Simulation summary

Formula  System  Functional  Effective coordination number (ECN) of N  Mean interatomic distance from N to its bonded neighbors [Å]
lanthanum-doped wurtzite Al₀.₆₇Sc₀.₃₃N (8.33% of cation sites)  (0001) film, -2% epitaxial strain, one Al₂₈Sc₁₆La₄N₄₈ SQS supercell  r²SCAN+rVV10  3.6  1.955
NaCl-type Al₀.₇₅Sc₀.₂₅N with Si on 12.5% of cation sites, compensated by 4.17% cation-site vacancies  zero external stress, random alloy modelled by one Al₂₈Sc₁₂Si₆N₄₈ SQS  r²SCAN+rVV10  5.3  2.039
Zn/Si co-doped rocksalt AlN with 8.33% Zn and 8.33% Si on the cation sites  zero external stress, random alloy modelled by one Al₄₀Zn₄Si₄N₄₈ SQS  r²SCAN+rVV10  5.9  2.016
zinc and tantalum co-doped zinc blende GaN, 16.7 at.% Zn and 8.33 at.% Ta on the cation sublattice  zero external stress, random alloy modelled by one Ga₃₆Zn₈Ta₄N₄₈ SQS  r²SCAN+rVV10  3.9  1.957